Formula & Space group & Functional & Valence spin splitting [meV] & Conduction spin splitting [meV] & Conduction spin splitting coefficient α [eV Å] \\
\hline
CaIn$_{2}$Te$_{4}$ & #97 & r²SCAN+SOC & 16 & 0.00 & 0.10 \\